ZnCl2 on an otherwise clean Cu(111) surface, non-dissociative adsorption, θ = 1.14 nm⁻² by rev-vdW-DF2 (remark: at best metastable, as a reacted form is lower in r2SCAN+rVV10) => shortest bond from adsorbate Zn to surface Cu 2.46 Å